Relaxed structures from a DFT study of these cases:
- an O vacancy with added 2 H near the interface of amorphous Al2O3 on amorphous SiO2
- an O vacancy near the interface of amorphous Al2O3 on amorphous SiO2

They can include metastable forms and reference structures, such as a clean host or a free molecule. Learned potentials proposed many of the starting structures, and made any amorphous part.

A periodic cell (Al52H2O147Si35, charge +4), relaxed in HSE06:
236
Lattice="11 0 0 0 11 0 0 0 24.3453" pbc="T T T"
Al 2.443 8.306 0.004
Al 5.418 1.019 0.075
Al 2.537 2.894 0.124
O 2.955 6.322 0.201
Si 7.153 7.422 0.273
O 4.208 8.757 0.344
O 1.074 1.969 0.38
Si 8.934 5.139 0.443
O 4.089 2.11 0.513
Al 6.076 4.859 0.582
O 2.281 10.263 0.597
Al 0.795 0.232 0.697
Al 10.565 2.825 0.863
Al 9.95 7.69 1.105
O 9.555 1.51 1.238
O 7.694 4.344 1.198
O 8.186 8.283 1.234
O 6.108 6.611 1.292
Al 3.782 10.138 1.485
O 5.197 0.174 1.696
O 9.602 6.021 1.684
O 1.985 7.951 1.674
O 2.677 3.692 1.78
O 5.475 4.052 2.013
Al 2.507 6.302 1.953
Al 4.206 2.911 2.155
O 10.974 3.608 2.418
O 10.641 8.468 2.439
Al 8.531 1.235 2.55
O 0.628 10.868 2.472
Al 1.365 9.224 2.718
Al 7.75 9.059 2.813
O 7.544 10.778 2.788
Al 7.11 4.025 2.99
Al 5.546 6.68 3.03
O 7.098 2.199 3.128
Al 10.306 5.121 3.062
O 1.354 5.572 3.114
O 3.168 9.938 3.124
Al 5.933 0.802 3.222
Al 1.573 3.703 3.196
O 3.79 6.471 3.235
O 4.396 1.964 3.639
O 6.388 8.156 3.575
O 8.723 4.38 3.706
Al 0.317 0.834 3.875
O 9.619 1.355 3.968
O 1.563 2.041 3.995
O 6.219 5.354 4.003
O 8.763 8.482 4.115
Al 10.425 7.916 4.182
O 1.104 8.545 4.321
O 2.79 4.031 4.5
O 10.224 6.198 4.46
Al 2.932 5.768 4.733
Al 3.812 10.322 4.708
O 5.55 10.852 4.705
Al 3.108 2.332 4.986
Al 7.39 8.072 5.256
Al 9.366 2.35 5.389
Al 9.003 5.152 5.351
O 0.284 10.85 5.415
O 10.637 3.542 5.516
O 2.987 0.607 5.647
O 3.352 8.878 5.651
Al 6.029 5.791 5.771
O 7.796 6.386 5.757
O 8.18 3.498 6.036
O 4.211 5.612 5.963
Al 1.569 8.46 5.982
O 7.946 9.752 6.013
O 1.859 6.671 6.097
O 5.84 7.584 6.183
O 10.516 8.396 6.22
Al 6.536 10.806 6.213
Al 9.71 10.268 6.294
Al 1.555 0.217 6.591
O 9.393 1.088 6.639
O 3.328 2.962 6.943
Al 4.516 8.473 6.874
O 5.997 4.423 7.002
O 6.701 1.304 7.14
O 9.827 5.529 7.056
Al 6.986 3.03 7.176
Al 10.676 4.029 7.154
O 5.408 9.942 7.165
Al 4.269 4.457 7.417
Al 10.144 7.176 7.437
O 1.729 9.676 7.472
O 1.014 1.471 7.696
Al 1.842 5.977 7.696
O 1.233 4.341 7.828
O 10.11 10.298 8.06
Al 2.067 2.812 8.208
Al 10.24 1.161 8.283
O 9.923 3.009 8.37
O 3.363 5.71 8.448
O 0.61 6.995 8.53
O 8.914 7.73 8.578
O 3.987 8.741 8.62
O 7.425 10.142 8.696
Al 7.1 0.895 8.935
Al 5.72 9.556 8.889
O 7.169 2.803 9.049
Al 8.949 9.45 9.038
Al 2.578 9.681 9.051
O 4.59 3.846 9.197
O 7.626 5.094 9.376
Al 7.65 6.847 9.412
Al 8.763 3.66 9.488
O 5.543 0.263 9.589
O 6.226 7.914 9.554
O 8.809 1.099 9.719
O 2.916 0.258 9.825
O 1.818 2.846 10.017
Al 6.133 4.072 10.034
O 0.167 0.603 10.182
Al 3.72 5.14 10.167
Al 0.749 7.268 10.252
O 1.839 8.748 10.498
O 2.395 6.413 10.65
O 9.331 9.726 10.703
Al 4.47 0.845 10.83
Al 1.692 1.2 10.836
Si 9.716 0.26 10.852
O 9.714 3.993 10.905
O 5.329 5.608 10.853
O 5.426 2.41 11.23
O 7.753 7.101 11.173
O 10.383 7.228 11.251
Al 5.871 7.27 11.263
Si 2.804 7.788 11.507
O 4.332 8.209 11.532
Al 1.393 3.736 11.579
O 3.18 4.11 11.761
O 7.385 3.775 11.915
H 4.966 9.757 12.048
O 3.1 1.012 12.082
O 5.386 10.65 12.065
Si 9.068 7.126 12.158
O 0.762 2.208 12.272
Si 8.972 4.215 12.323
O 9.596 0.789 12.354
O 0.857 5.09 12.494
Si 6.181 2.885 12.592
O 8.986 5.695 12.909
O 2.071 7.52 12.906
O 6.191 7.601 13.149
Si 10.429 1.872 13.234
O 8.726 8.273 13.256
O 6.718 1.567 13.355
O 9.524 3.191 13.41
O 5.245 3.889 13.448
Si 3.629 4.049 13.369
Si 5.927 0.176 13.581
Si 1.563 6.078 13.575
Si 3.129 1.117 13.749
H 5.475 7.301 13.727
O 3.005 2.708 14.031
O 2.984 5.362 14.047
Si 7.358 8.462 14.08
O 6.854 10.005 14.124
O 1.969 0.207 14.344
O 4.54 0.523 14.305
O 10.736 1.338 14.69
O 0.507 6.441 14.695
Si 0.871 0.528 15.526
O 7.271 7.783 15.481
Si 10.904 6.498 16.209
O 0.274 10.22 16.175
O 9.699 5.436 16.395
O 10.26 7.95 16.5
O 1.602 1.428 16.6
Si 6.913 7.839 17.084
O 1.144 6.217 17.172
O 5.41 7.278 17.202
Si 10.673 9.267 17.343
O 7.083 9.411 17.487
O 8.148 1.162 17.637
O 1.63 3.723 17.61
Si 8.83 5.457 17.783
O 7.789 6.693 17.771
O 8.155 3.976 17.898
O 3.171 8.2 17.878
Si 1.771 2.185 18.012
O 3.451 5.597 18.138
O 9.462 9.977 18.107
Si 1.88 5.2 18.181
Si 7.989 10.603 18.202
Si 4.217 7.024 18.25
O 0.709 8.874 18.488
O 3.235 1.926 18.645
Si 7.995 2.515 18.596
O 9.836 5.912 18.952
Si 2.232 8.933 18.962
O 2.673 10.457 19.048
O 0.687 1.625 19.092
O 6.514 2.308 19.232
O 1.223 5.248 19.662
O 7.331 10.826 19.668
Si 3.317 0.743 19.754
O 9.061 2.479 19.829
O 4.731 7.167 19.793
O 4.818 0.426 20.138
Si 6.308 0.998 20.176
Si 10.77 5.691 20.252
O 2.425 8.158 20.364
Si 0.773 1.293 20.699
O 2.364 1.131 21.023
Si 3.733 7.491 21.034
O 9.883 4.678 21.131
O 10.943 0.005 21.188
Si 9.637 3.114 21.213
O 0.057 6.881 21.259
O 0.104 2.501 21.525
O 6.548 1.422 21.694
O 3.405 6.192 21.919
O 4.411 8.571 22.029
O 9.882 8.91 22.155
O 8.613 2.819 22.425
Si 0.016 7.819 22.548
Si 10.069 10.472 22.459
O 8.637 0.2 22.608
Si 7.73 1.515 22.777
O 1.497 8.326 22.945
O 2.588 4.053 23.248
Si 3.508 5.357 23.286
Si 5.09 9.163 23.326
O 5.104 10.735 23.349
O 5.05 4.972 23.602
O 6.508 8.408 23.576
O 7.953 6.177 23.94
O 10.474 7.163 23.938
O 10.776 10.545 23.894
O 6.972 1.698 24.199
O 10.021 4.155 24.24

A periodic cell (Al52H2O147Si35, charge +2), relaxed in HSE06:
236
Lattice="11 0 0 0 11 0 0 0 24.3453" pbc="T T T"
Al 5.433 0.978 0.12
Al 2.496 8.365 0.051
Al 2.624 2.933 0.171
O 3.005 6.31 0.206
Si 7.271 7.392 0.197
O 4.295 8.665 0.309
Si 9.048 5.141 0.404
O 1.199 1.965 0.464
O 4.161 2.14 0.537
Al 6.147 4.776 0.537
O 2.483 10.229 0.684
Al 1.023 0.217 0.8
Al 10.692 2.845 0.91
O 7.801 4.326 1.129
O 6.243 6.499 1.147
Al 10.001 7.726 1.192
O 8.259 8.299 1.169
O 9.598 1.607 1.266
Al 3.992 9.913 1.632
O 5.227 0.168 1.728
O 9.664 6.021 1.679
O 2.03 7.944 1.722
O 2.779 3.747 1.821
O 5.585 4.038 2.02
Al 2.602 6.29 1.952
Al 4.295 2.924 2.189
O 0.139 3.677 2.436
Al 8.608 1.265 2.582
O 10.701 8.486 2.551
O 0.768 10.879 2.572
Al 7.569 9.098 2.708
O 5.949 8.502 2.757
O 7.61 10.832 2.769
Al 7.225 4.053 2.946
Al 5.626 6.806 2.861
Al 1.416 9.181 2.854
Al 10.319 5.108 3.053
Al 6.009 0.814 3.225
O 7.177 2.232 3.151
O 3.917 6.468 3.167
O 3.197 9.812 3.211
Al 1.715 3.759 3.289
O 1.555 5.619 3.254
O 4.492 1.958 3.649
O 8.825 4.321 3.723
O 6.468 5.538 3.86
Al 0.417 0.867 3.975
O 9.701 1.348 3.994
O 8.575 8.385 3.96
O 1.682 2.093 4.079
Al 10.346 7.96 4.265
O 10.254 6.222 4.385
O 3.052 4.083 4.522
O 1.066 8.578 4.524
O 5.592 10.769 4.623
Al 3.022 5.842 4.668
Al 3.921 10.213 4.741
Al 3.269 2.32 5.033
Al 9.371 2.372 5.39
Al 9.242 5.08 5.413
O 10.713 3.492 5.456
O 6.288 7.749 5.497
O 0.311 10.868 5.522
Al 6.334 5.873 5.614
Al 8.022 8.172 5.617
O 3.073 0.495 5.657
O 3.607 8.7 5.654
O 4.43 6.102 5.936
Al 1.92 8.323 5.995
O 8.254 3.567 6.07
O 8.08 6.34 6.062
O 1.951 6.582 6.134
O 7.98 9.965 6.081
O 9.88 8.335 6.162
Al 6.474 10.86 6.151
Al 9.699 10.391 6.421
Al 1.652 0.164 6.633
Al 4.979 8.011 6.552
O 9.496 1.203 6.692
O 6.476 1.441 6.76
O 3.489 2.968 6.761
O 5.939 4.472 6.798
O 10.296 5.486 6.874
Al 6.942 3.043 7.088
Al 10.936 3.91 7.117
O 5.413 9.74 7.093
Al 4.22 4.633 7.214
O 1.832 9.502 7.433
Al 9.709 6.966 7.582
O 1.2 1.482 7.706
O 1.514 4.27 7.727
Al 1.693 6.007 7.819
O 5.783 7.262 8.228
O 9.95 10.446 8.206
Al 10.409 1.279 8.305
Al 2.44 2.835 8.29
O 10.009 3.073 8.382
O 3.433 6.034 8.387
O 8.491 8.112 8.415
O 0.375 7.087 8.466
H 4.988 6.8 8.575
O 8.53 5.648 8.744
Al 5.375 10.209 8.732
O 7.133 3.292 8.907
O 4.064 3.768 9.011
Al 7.39 6.896 9.061
Al 2.292 9.465 9.159
Al 8.672 9.695 9.183
Al 8.792 3.997 9.283
O 7.001 10.335 9.354
O 4.941 0.788 9.453
O 4.033 9.433 9.586
Al 5.642 3.614 9.834
O 2.163 0.026 9.886
O 1.777 2.784 9.971
O 10.648 1.055 10.165
Al 3.523 5.33 10.16
O 1.62 5.522 10.182
Al 0.527 6.94 10.232
O 1.783 8.268 10.416
Al 6.479 0.801 10.476
O 5.462 5.256 10.468
Al 3.85 0.026 10.702
Al 1.336 1.316 10.841
O 8.098 1.311 10.806
O 7.339 7.114 10.847
O 9.238 9.941 10.796
O 9.511 4.086 10.858
O 10.037 7.34 10.953
Si 9.43 0.48 11.159
O 5.706 2.473 11.171
O 3.953 6.945 11.168
Al 1.329 4.009 11.284
Al 5.716 6.632 11.591
O 3.131 4.213 11.722
Si 2.814 7.98 11.716
O 5.462 10.88 11.727
Si 8.75 7.229 11.883
O 2.846 0.814 11.987
O 0.754 2.419 12.215
H 3.393 9.242 12.183
Si 8.946 4.329 12.345
O 7.371 3.962 12.358
O 0.639 5.048 12.529
O 9.904 0.75 12.676
Si 6.193 2.964 12.679
O 8.872 5.88 12.742
O 1.884 7.332 12.822
O 8.352 8.338 12.966
O 5.889 7.435 13.086
Si 5.769 0.133 13.344
Si 10.564 2.087 13.332
Si 3.478 3.986 13.324
O 6.524 1.578 13.441
O 9.598 3.356 13.429
O 5.092 3.912 13.395
Si 2.978 0.987 13.625
Si 1.392 5.963 13.599
O 2.956 2.574 13.91
Si 6.987 8.342 13.868
O 6.581 9.919 13.939
O 4.352 0.288 14.069
O 2.759 5.197 14.11
O 1.822 0.176 14.368
O 0.412 6.448 14.741
O 10.937 1.77 14.853
O 7.208 7.827 15.357
Si 0.859 0.666 15.597
O 0.061 10.439 16.211
Si 10.864 6.558 16.252
O 9.673 5.492 16.486
O 10.284 8.038 16.53
O 1.746 1.356 16.724
Si 6.87 7.902 16.944
O 1.106 6.259 17.213
O 5.37 7.339 17.161
Si 10.629 9.379 17.36
O 7.057 9.475 17.39
O 8.141 1.216 17.686
O 1.666 3.74 17.655
O 7.738 6.78 17.71
Si 8.774 5.554 17.843
O 3.167 8.296 17.886
O 8.134 4.053 18.01
Si 1.836 2.208 18.085
Si 1.85 5.241 18.206
O 3.41 5.677 18.169
Si 4.203 7.098 18.23
O 9.404 9.98 18.195
Si 7.939 10.629 18.181
O 0.732 9.044 18.467
Si 7.993 2.562 18.657
O 3.283 1.986 18.771
O 9.746 6.063 19.035
Si 2.237 9.003 18.992
O 0.734 1.673 19.169
O 2.717 10.503 19.209
O 6.521 2.337 19.312
O 7.261 10.81 19.644
O 1.143 5.279 19.669
O 4.735 7.219 19.771
Si 3.341 0.809 19.886
O 9.063 2.501 19.891
Si 6.336 1.01 20.238
O 4.828 0.501 20.306
Si 10.719 5.767 20.293
O 2.408 8.138 20.351
Si 0.799 1.376 20.782
Si 3.743 7.514 21.026
O 2.383 1.231 21.139
O 9.825 4.737 21.15
O 10.997 0.083 21.299
Si 9.626 3.17 21.266
O 0.063 6.906 21.347
O 0.107 2.593 21.574
O 6.68 1.378 21.741
O 3.462 6.203 21.92
O 4.44 8.608 21.991
O 9.977 8.976 22.27
O 8.625 2.876 22.499
Si 0.112 7.869 22.624
Si 10.183 10.531 22.6
O 8.76 0.262 22.801
Si 7.793 1.541 22.879
O 1.613 8.375 22.941
O 2.612 4.061 23.261
Si 3.552 5.356 23.287
Si 5.164 9.119 23.306
O 5.23 10.689 23.371
O 6.578 8.335 23.48
O 5.084 4.902 23.579
O 8.157 6.201 23.856
O 10.953 10.582 24.004
O 10.654 7.25 24.052
O 6.965 1.732 24.254
O 10.182 4.174 24.255

A periodic cell (Al52H2O147Si35, charge +1, net moment 1 μB), relaxed in HSE06:
236
Lattice="11 0 0 0 11 0 0 0 24.3453" pbc="T T T"
Al 2.377 8.406 0.036
Al 5.36 1.007 0.119
Al 2.506 2.909 0.139
O 2.882 6.342 0.195
Si 7.124 7.413 0.252
O 1.05 1.958 0.377
Si 8.899 5.153 0.417
O 4.178 8.718 0.356
O 4.078 2.159 0.51
Al 6.007 4.816 0.588
O 2.351 10.29 0.603
Al 0.853 0.223 0.761
Al 10.523 2.81 0.855
O 9.471 1.526 1.21
O 7.656 4.354 1.157
O 6.069 6.542 1.185
Al 9.85 7.759 1.212
O 8.092 8.302 1.25
O 9.559 6.037 1.645
Al 3.817 10.034 1.589
O 5.137 0.196 1.73
O 1.867 7.989 1.691
O 2.649 3.704 1.767
Al 2.397 6.314 1.925
O 5.448 4.103 2.082
Al 4.18 2.946 2.175
O 10.93 3.552 2.408
O 0.614 10.867 2.515
Al 8.514 1.26 2.579
O 10.521 8.525 2.582
Al 7.421 9.091 2.824
O 7.494 10.834 2.783
Al 5.451 6.769 2.916
Al 1.258 9.195 2.851
Al 7.142 4.103 2.996
Al 10.331 5.15 2.991
O 1.214 5.538 2.968
O 5.826 8.448 2.982
O 7.093 2.267 3.106
Al 5.931 0.86 3.246
Al 1.533 3.685 3.188
O 3.705 6.431 3.17
O 3.071 9.88 3.17
O 4.416 1.987 3.631
O 8.769 4.378 3.703
Al 0.32 0.881 3.923
O 1.657 1.999 3.9
O 6.378 5.602 3.936
O 9.596 1.347 3.988
O 8.404 8.398 4.087
O 10.17 6.268 4.326
Al 10.201 7.997 4.31
O 2.776 4.062 4.436
O 0.97 8.571 4.498
Al 3.042 5.751 4.741
Al 3.866 10.3 4.668
O 5.552 10.844 4.679
Al 3.156 2.338 4.983
Al 9.134 5.19 5.341
Al 9.412 2.366 5.421
O 10.887 3.283 5.442
O 0.248 10.902 5.466
O 2.998 0.538 5.605
O 3.561 8.818 5.609
O 4.402 5.713 5.816
Al 6.224 5.934 5.753
Al 7.894 8.213 5.784
Al 1.877 8.339 5.935
O 8.014 6.39 6.026
O 8.391 3.648 6.085
O 1.996 6.597 6.08
O 7.98 10.031 6.118
Al 6.513 0.032 6.21
O 6.113 7.72 6.153
O 9.849 8.341 6.183
Al 9.699 10.42 6.44
Al 1.596 0.16 6.58
O 6.568 1.658 6.641
O 3.51 2.964 6.701
O 10.321 5.477 6.72
O 9.491 1.223 6.752
Al 4.737 8.518 6.863
Al 10.966 3.913 7.038
O 6.09 4.589 7.022
Al 7.111 3.17 7.158
Al 4.327 4.551 7.248
O 5.611 9.984 7.242
O 1.694 9.511 7.341
Al 9.826 6.92 7.577
O 1.278 1.429 7.743
O 1.526 4.229 7.721
Al 1.829 5.945 7.762
O 10.122 10.474 8.193
Al 10.501 1.3 8.325
Al 2.507 2.809 8.262
O 3.514 5.883 8.314
O 10.126 3.091 8.393
O 0.484 6.959 8.447
O 8.792 8.114 8.523
O 4.009 8.749 8.52
O 8.736 5.688 8.743
O 7.349 3.309 8.97
O 4.231 3.644 8.99
Al 2.432 9.358 8.976
Al 5.725 9.585 8.963
Al 8.941 9.702 9.231
Al 8.979 4.043 9.341
Al 7.769 6.99 9.382
O 7.314 10.357 9.35
O 5.06 0.135 9.645
O 6.237 7.896 9.582
Al 5.817 3.655 9.832
O 1.959 2.679 9.981
O 2.454 10.801 10.015
Al 3.704 5.336 10.094
O 10.806 1.014 10.194
O 1.778 5.446 10.219
Al 0.672 6.837 10.216
O 1.879 8.221 10.313
O 5.586 5.291 10.411
Al 6.647 0.625 10.494
Al 1.513 1.213 10.849
O 8.246 1.203 10.932
O 9.772 4.144 10.892
O 9.505 9.866 10.851
Al 4.011 10.958 11.006
O 5.864 2.377 11.09
O 7.784 6.732 11.117
O 4.032 6.96 11.06
Si 9.612 0.412 11.22
Al 5.888 6.965 11.181
O 10.337 7.236 11.189
Al 1.544 3.943 11.309
Si 2.913 7.977 11.603
O 3.34 4.151 11.708
O 5.647 10.85 11.913
O 3.004 0.815 12.139
Si 9.057 7.051 12.133
O 0.93 2.347 12.218
O 7.577 3.931 12.2
H 0.639 9.564 12.245
Si 9.152 4.269 12.379
Si 6.41 2.934 12.579
O 0.93 4.949 12.629
O 10.118 0.65 12.729
O 5.977 7.818 12.721
O 2.084 7.359 12.806
H 1.083 9.823 12.785
O 9.231 5.73 13.033
O 8.565 8.218 13.125
Si 10.756 2.01 13.337
O 5.321 3.845 13.346
Si 3.718 4.006 13.3
O 6.795 1.627 13.446
O 9.715 3.206 13.419
Si 6.029 0.197 13.479
Si 1.667 5.962 13.606
Si 3.207 1.053 13.767
Si 7.068 8.393 13.765
O 3.132 2.645 13.983
O 6.896 10.002 14.044
O 3.086 5.273 14.085
O 4.617 0.418 14.216
O 2.101 0.185 14.525
O 0.695 6.442 14.769
O 0.14 1.744 14.865
O 6.976 7.714 15.216
Si 1.019 0.647 15.65
Si 10.989 6.537 16.209
O 0.188 10.403 16.185
O 9.819 5.437 16.42
O 10.346 8.006 16.43
O 1.81 1.347 16.833
Si 6.853 7.831 16.825
O 5.392 7.292 17.242
O 1.154 6.303 17.281
Si 10.671 9.336 17.286
O 7.101 9.407 17.252
O 7.794 6.706 17.497
O 8.162 1.167 17.588
O 1.719 3.771 17.68
Si 8.84 5.505 17.723
O 8.2 3.998 17.909
O 3.223 8.353 17.935
Si 1.866 2.251 18.149
O 9.424 9.944 18.085
Si 7.951 10.572 18.062
Si 1.863 5.263 18.269
O 3.417 5.713 18.292
Si 4.221 7.129 18.309
O 0.725 8.985 18.435
Si 8.012 2.51 18.564
O 3.298 2.018 18.86
O 9.732 6.058 18.962
Si 2.211 9.007 19.004
O 0.745 1.743 19.219
O 6.524 2.277 19.195
O 2.603 10.528 19.269
O 7.243 10.748 19.515
O 1.098 5.255 19.701
O 9.05 2.437 19.828
Si 3.317 0.799 19.928
O 4.733 7.274 19.854
Si 6.322 0.948 20.123
O 4.819 0.412 20.22
Si 10.65 5.749 20.263
O 2.349 8.115 20.348
Si 0.794 1.413 20.823
O 9.711 4.71 21.055
Si 3.675 7.519 21.065
O 2.38 1.246 21.196
Si 9.566 3.142 21.207
O 10.978 0.118 21.303
O 10.96 6.854 21.362
O 6.635 1.326 21.63
O 0.057 2.622 21.585
O 3.385 6.192 21.922
O 4.301 8.626 22.058
O 9.908 8.986 22.126
O 8.544 2.85 22.416
Si 10.103 10.521 22.544
Si 10.993 7.875 22.598
O 8.68 0.246 22.73
Si 7.709 1.522 22.798
O 1.503 8.349 22.923
O 2.499 4.068 23.251
Si 3.436 5.363 23.303
Si 5.05 9.152 23.35
O 5.118 10.722 23.372
O 6.461 8.369 23.523
O 4.963 4.908 23.613
O 7.99 6.221 23.889
O 10.466 7.348 24.034
O 10.82 10.512 23.973
O 6.878 1.743 24.162
O 9.997 4.163 24.23

A periodic cell (Al52H2O147Si35, charge +1, net moment 1 μB), relaxed in HSE06:
236
Lattice="11 0 0 0 11 0 0 0 24.3453" pbc="T T T"
Al 2.387 8.411 0.037
Al 5.37 1.005 0.116
Al 2.509 2.904 0.121
O 2.892 6.345 0.201
Si 7.129 7.42 0.263
O 1.049 1.96 0.361
Si 8.902 5.16 0.427
O 4.185 8.728 0.352
O 4.086 2.158 0.492
Al 6.013 4.827 0.595
O 2.354 10.299 0.585
Al 0.849 0.223 0.744
Al 10.523 2.813 0.846
O 9.477 1.521 1.197
O 7.66 4.355 1.164
O 6.075 6.549 1.198
Al 9.854 7.759 1.229
O 8.099 8.308 1.258
Al 3.814 10.047 1.578
O 5.145 0.194 1.724
O 2.651 3.696 1.746
O 9.548 6.04 1.664
O 1.882 8.001 1.693
Al 2.404 6.325 1.929
O 5.45 4.107 2.083
Al 4.185 2.947 2.153
O 10.922 3.548 2.404
O 0.616 10.864 2.501
Al 8.516 1.26 2.566
O 10.533 8.52 2.596
Al 7.432 9.089 2.839
O 7.502 10.832 2.786
O 1.203 5.539 2.935
Al 5.457 6.774 2.931
Al 1.265 9.196 2.858
Al 7.144 4.102 3.004
Al 10.33 5.145 2.997
O 5.836 8.45 2.996
O 7.098 2.265 3.106
Al 5.938 0.855 3.243
Al 1.535 3.697 3.161
O 3.709 6.437 3.186
O 3.071 9.895 3.159
O 4.416 1.979 3.602
O 8.77 4.37 3.724
Al 0.322 0.878 3.908
O 1.648 2.011 3.884
O 9.603 1.355 3.972
O 6.374 5.595 3.952
O 8.421 8.388 4.093
O 10.191 6.257 4.344
Al 10.219 7.988 4.324
O 2.791 4.072 4.398
O 0.99 8.555 4.504
Al 3.873 10.3 4.657
O 5.555 10.856 4.688
Al 3.069 5.746 4.76
Al 3.157 2.333 4.928
Al 9.408 2.386 5.393
O 10.873 3.325 5.428
Al 9.163 5.186 5.365
O 0.253 10.894 5.447
O 2.993 0.537 5.587
O 3.575 8.806 5.573
Al 6.246 5.933 5.768
Al 7.915 8.209 5.794
O 4.41 5.734 5.864
Al 1.9 8.324 5.942
O 8.037 6.381 6.049
O 8.408 3.657 6.115
O 2.005 6.577 6.096
O 6.138 7.724 6.117
O 7.98 10.034 6.113
Al 6.508 0.031 6.234
O 9.857 8.341 6.19
Al 9.699 10.424 6.415
Al 1.602 0.126 6.57
O 3.53 2.98 6.609
O 9.514 1.237 6.72
O 6.593 1.661 6.655
O 10.352 5.482 6.761
Al 4.76 8.515 6.823
Al 10.954 3.894 7.049
O 6.102 4.595 7.046
Al 7.127 3.173 7.183
Al 4.339 4.55 7.274
O 1.699 9.491 7.335
O 5.604 9.978 7.257
Al 9.832 6.919 7.616
O 1.284 1.436 7.705
O 1.522 4.181 7.744
Al 1.788 5.918 7.766
Al 2.561 2.752 8.108
O 10.093 10.477 8.17
Al 10.493 1.285 8.297
O 10.132 3.076 8.415
O 3.447 5.802 8.4
O 3.99 8.655 8.436
O 0.497 6.968 8.489
O 8.762 8.098 8.516
O 8.762 5.683 8.8
O 4.254 3.504 8.907
O 7.364 3.333 8.993
Al 2.459 9.303 8.991
Al 5.652 9.573 9.002
Al 8.901 9.697 9.198
Al 9.003 4.035 9.383
Al 7.759 6.981 9.418
O 7.279 10.33 9.353
O 5.047 0.218 9.605
O 6.212 7.861 9.594
Al 5.794 3.663 9.806
O 2.393 10.798 9.918
O 2.148 2.567 9.96
O 10.832 1.022 10.155
Al 3.61 5.423 10.204
O 1.654 5.415 10.316
Al 0.661 6.901 10.28
H 3.012 2.795 10.356
O 5.471 5.275 10.426
O 1.873 8.249 10.377
Al 6.63 0.639 10.464
O 9.528 9.845 10.794
Al 1.529 1.079 10.852
O 8.268 1.19 10.905
O 9.873 4.107 10.93
Al 4.03 10.722 10.951
O 5.858 2.398 11.069
Si 9.629 0.384 11.172
O 7.723 6.684 11.152
O 3.968 6.963 11.184
Al 5.829 6.989 11.204
O 10.253 7.199 11.177
Al 1.317 4.005 11.423
O 3.204 4.091 11.682
Si 2.856 8.019 11.734
O 5.724 10.865 11.883
O 3.005 0.72 12.067
O 0.917 2.32 12.143
O 7.588 3.925 12.143
Si 9.005 7.012 12.156
Si 9.16 4.229 12.397
Si 6.398 2.951 12.546
H 3.235 9.145 12.598
O 10.212 0.559 12.671
O 1.84 7.175 12.664
O 5.968 7.828 12.753
O 0.786 4.8 12.854
O 9.21 5.688 13.056
O 8.553 8.189 13.148
Si 10.762 1.949 13.3
O 5.282 3.878 13.265
Si 3.674 3.967 13.272
Si 6.062 0.205 13.442
O 9.655 3.085 13.387
O 6.777 1.668 13.45
Si 3.217 0.978 13.696
Si 1.589 5.91 13.662
Si 7.061 8.409 13.786
O 3.134 2.576 13.915
O 6.934 10.026 14.046
O 3.05 5.239 14.052
O 4.628 0.371 14.16
O 2.107 0.131 14.477
O 0.175 1.714 14.82
O 0.726 6.463 14.869
O 6.969 7.745 15.247
Si 1.055 0.621 15.617
O 0.205 10.41 16.196
Si 10.979 6.553 16.284
O 9.803 5.455 16.459
O 10.335 8.022 16.482
O 1.86 1.351 16.776
Si 6.835 7.842 16.854
O 5.376 7.271 17.249
O 7.07 9.417 17.298
Si 10.664 9.367 17.31
O 1.119 6.306 17.379
O 7.785 6.731 17.538
O 8.125 1.187 17.594
O 1.688 3.753 17.683
Si 8.82 5.52 17.76
O 8.173 4.016 17.927
O 3.177 8.287 17.914
Si 1.866 2.224 18.117
O 9.41 9.985 18.084
Si 7.928 10.594 18.081
Si 1.844 5.229 18.312
O 3.404 5.668 18.32
Si 4.2 7.091 18.309
O 0.71 9.029 18.471
Si 7.989 2.526 18.574
O 3.289 2.015 18.855
O 9.718 6.05 19.006
Si 2.213 8.993 18.992
O 0.739 1.664 19.158
O 6.505 2.303 19.214
O 2.682 10.5 19.201
O 7.241 10.779 19.544
O 1.078 5.192 19.744
O 9.037 2.442 19.829
O 4.718 7.269 19.848
Si 3.321 0.783 19.909
Si 6.319 0.979 20.15
O 4.819 0.442 20.26
Si 10.638 5.718 20.301
O 2.346 8.127 20.354
Si 0.773 1.381 20.773
O 9.675 4.699 21.096
Si 3.673 7.526 21.066
O 2.348 1.178 21.163
Si 9.583 3.122 21.209
O 10.899 0.134 21.277
O 10.98 6.816 21.397
O 0.103 2.642 21.508
O 6.643 1.378 21.65
O 3.389 6.201 21.927
O 4.312 8.631 22.052
O 9.924 8.958 22.115
O 8.636 2.764 22.458
Si 10.076 10.496 22.532
Si 0.007 7.859 22.612
O 8.621 0.155 22.745
Si 7.724 1.484 22.823
O 1.514 8.344 22.925
O 2.51 4.072 23.242
Si 3.444 5.369 23.306
Si 5.06 9.156 23.346
O 5.133 10.726 23.362
O 6.467 8.369 23.528
O 4.972 4.917 23.617
O 7.993 6.226 23.899
O 10.821 10.52 23.946
O 10.479 7.352 24.054
O 6.899 1.728 24.186
O 10.004 4.179 24.235
